Computed values

Q: What does r2SCAN meta-GGA give for GaMg2Sr8 (C2/m) (remark: metallic, and in good metals electrons carry most of the heat)?
A: The bulk over shear modulus is 1.84, the longitudinal sound speed is 3.15 km/s, the transverse sound speed is 1.77 km/s, the mean sound speed is 1.97 km/s, the Debye temperature is 166 K and the minimum lattice thermal conductivity is 0.30 W/(m K).

Task: estimate the r2SCAN+rVV10 result for C14H16Cl2GaNP2S2 (P-1).
Answer: mean Bader charge (Cl) -0.63 e